| crystal | symmetry | case | method | remark | surface energy [J/m2] |
|---|---|---|---|---|---|
| AgAuMgSr | R3m | (11-20)-oriented surface, 7.0 Å slab | DFT (r2SCAN) | - | 0.76 |
| ordered Cd0.2Zn0.8S0.8Se0.2 | I-4m2 | (100)-oriented surface, 7.8 Å slab | r2SCAN+D4 | - | 0.59 |
| Al2Ga3N2P3 | I-4m2 | (100)-oriented surface, 3.6 Å slab | r2SCAN+D3(BJ) | doubtful: the cells may differ in a second way, such as a distortion that only some of them made, so their differences needn't come from the stated change | 0.86 |
| AgTi3Te6 | R-3 | (10-10)-oriented surface, 7.6 Å slab | DFT-PBEsol | - | 0.52 |
| TaNb2 | I4/mmm | (001) surface, 14.8 Å film | MACE-MPA-0 (machine-learned potential) | - | 2.16 |
| Zr3HfCN3 | P4mm | (110)-oriented surface, 9.1 Å slab | r2SCAN+SOC | doubtful: it includes the strain energy of another functional's geometry | 1.58 |
| lead dioxide | Pnnm | (100)-oriented surface, 12.5 Å slab | hybrid DFT (HSE06) | doubtful: it includes the strain energy of another functional's geometry | 0.84 |
| Ga3RhCa3Ge2 | P-62m | (10-10)-oriented surface, 17.8 Å slab | PET-OMAD-S (machine-learned potential) | - | 0.92 |
| Ti4FeNi | P4/mmm | (110) surface, 8.4 Å film | EAM (force field) | - | 1.59 |
| Ni4ZrP2 | P4_2/mnm | (001)-oriented surface, 5.3 Å slab | DFT-PBEsol | - | 2.30 |
| NbK2FrO4 | I-42m | (100)-oriented surface, 6.5 Å slab | hybrid DFT (HSE06) | - | 0.27 |
| MgSi2O5 | Cmcm | (001)-oriented surface, 19.2 Å slab | DFT-PBEsol | - | 1.03 |